formula	case	theory	remark	result
AlN	vacancy–Zr defect pair (VAl–ZrAl), charge 0, spin 1, about Cs symmetry, nucleus: N with 2 Al at 1.81 Å and 1 Zr at 1.95 Å, 3.31 Å from the atom with the most spin	HSE06 hybrid DFT	-	¹⁴N Fermi contact hyperfine constant 2.47 MHz; nitrogen-14 anisotropic hyperfine parameter (A∥ − a)/2 0.96 MHz; C_Q(¹⁴N) -1.30 MHz; η_EFG 0.35; Voronoi spin population of the atom 0.041 electrons; s-orbital spin population in the atom's PAW sphere 0.002 electrons
GaN	Zn–Zn defect pair (ZnGa–ZnGa), charge 0, spin 1, about Cs symmetry, nucleus: N with 3 Ga at 1.92 to 1.94 Å and 1 Zn at 2.02 Å, 3.21 Å from the atom with the most spin, mean of 2 alike	PBEsol on HSE06 geometries	probably depends on the cell's size	¹⁴N Fermi contact hyperfine constant 3.23 MHz; nitrogen-14 anisotropic hyperfine parameter (A∥ − a)/2 2.42 MHz; Voronoi spin population of the atom 0.127 electrons
c-BN	Be–Be defect pair (BeB–BeB), charge -1, spin 1/2, about C2v symmetry, nucleus: N with 4 B at 1.56 to 1.58 Å, 5.11 Å from the atom with the most spin, mean of 2 alike	r2SCAN on HSE06 geometries	in a test radical the isotropic part was over 25% off the all-electron value	¹⁴N Fermi contact hyperfine constant 2.29 MHz; nitrogen-14 anisotropic hyperfine parameter (A∥ − a)/2 1.34 MHz
β-Si3N4	Mg–Ge defect pair (MgSi–GeSi), charge -1, spin 1/2, about Cs symmetry, nucleus: N with 3 Si at 1.74 to 1.77 Å, 2.85 Å from the atom with the most spin, mean of 2 alike	PBEsol on HSE06 geometries	-	¹⁴N Fermi contact hyperfine constant 4.04 MHz; nitrogen-14 anisotropic hyperfine parameter (A∥ − a)/2 5.08 MHz; C_Q(¹⁴N) -1.32 MHz; Voronoi spin population of the atom 0.095 electrons